Q: What does LAK on r2SCAN geometries give for an O atom (bonded to 3 Ga; 2.86 Å from the defect) at an O vacancy holding one H (charge -1; as H on metal; the missing O was bonded to 3 Ga; nearest metals Ga at 1.4 Å, Ga at 1.9 Å, Ga at 2.0 Å, Ga at 3.2 Å and Ga at 3.5 Å) in amorphous In-Ga-O with In:Ga = 1:5 (remark: such values missed their lab check; a learned potential made the glass; metals trap two of the electrons, and in HSE06 such forms are almost never as stable as charge +1)?
A: The ¹⁷O quadrupolar coupling constant C_Q is 4.96 MHz.

Task: estimate the rev-vdW-DF2 result for an AP-stacked bilayer of GaSe-structured GaTe with the AbbA CbbC stacking sequence (sites lettered from the bottom, anions in capitals) (remark: not checked against measurements).
Answer: ω_shear (rigid layers) 13.5 1/cm and rigid-layer breathing mode frequency 20.1 1/cm